DFT results

Sr₂ZnO₂ClBr [No. 107] by GAM → computed Eg^dir 3.166 eV
NaBaIrH₆ [No. 216] by PBEsol+D3(BJ)-ATM → total (electronic + ionic) dielectric constant 8.9
GaAl₂BN₄ [No. 121], -3% biaxial strain in the (001) plane, other dimensions held by r2SCAN → mean NN distance 1.691 Å, minimum first-shell distance around N 1.586 Å, longest N bond length in the first coordination shell 1.586 Å
NiIr₃ [No. 221] by HSE12s → computed energy gap 0.00 eV